| crystal | space group | system | theory | result |
|---|---|---|---|---|
| C₁₂H₈Br₂AuN₄ | No. 2 | external pressure of 5 GPa | r²SCAN+D3(BJ) | longest distance from H to its first shell of neighbours 1.082 Å; change in volume -17.80 % |
| C₂₄H₁₆ | No. 4 | external pressure of 8 GPa | rVV10 | longest distance from H to its first shell of neighbours 1.088 Å; change in volume -20.90 % |
| C₇H₈Se | No. 4 | external pressure of 0.5 GPa | r²SCAN+D3(BJ) | longest distance from H to its first shell of neighbours 1.474 Å; change in volume -4.632 % |
| C3H5N3O4 | Cc | at 6 GPa | r²SCAN+D3(BJ) | longest distance from H to its first shell of neighbours 1.070 Å; change in volume -16.64 % |
| C₉H₇N₅ | No. 2 | - | HSE06+D3 | longest distance from H to its first shell of neighbours 1.088 Å |
| C₂₀H₂₀F₆O₄PS₁₂ | No. 2 | uniaxially strained by -1.5% along [010] | r²SCAN+D3(BJ) | longest distance from H to its first shell of neighbours 1.096 Å |
| C3H3N3S3 | P-1 | - | r²SCAN+D3(BJ) | longest distance from H to its first shell of neighbours 1.029 Å |
| C10H6Te2 | P-1 | -2.4% biaxial strain in the (001) plane | HSE06+D3 | longest distance from H to its first shell of neighbours 1.084 Å |
| C₄H₇BrClNS₂ | No. 9 | external pressure of 2 GPa | HSE06+D3 | longest distance from H to its first shell of neighbours 1.093 Å; change in volume -11.29 % |
| C₆H₈Al₂O₄ | No. 2 | uniaxially strained by -1% along [001] | rVV10 | longest distance from H to its first shell of neighbours 1.097 Å; mean transverse strain 0.342 % |
| C₇H₅IO₂ | No. 4 | external pressure of 3 GPa | r²SCAN+D3(BJ) | longest distance from H to its first shell of neighbours 1.084 Å; change in volume -13.63 % |
| C10H6As4O4 | Fmmm | +1.2% biaxial strain in the (001) plane | r²SCAN+D3(BJ) | longest distance from H to its first shell of neighbours 1.076 Å |